DFT results

Compound & System & Method & Bond order (Wiberg) of the Al–P linkage to the departing fragment & Central Al atomic charge (IAO) [e] & net atomic charge of the leaving P from IAO population analysis [e] \\
\hline
the second intermediate in the aqueous cleavage of the Al-P bond of AlCl2(H2O)-PH2 (a cluster model of AlP) by HCl & 3 further explicit waters, etchant at 1 mol/L, its parts already together, a path on which the metal first binds the new group; at this point: with the bond whole and a new group other than water on the metal & ωB97M-V/SMD//B3LYP-D4 & 0.48 & 0.97 & 0.24 \\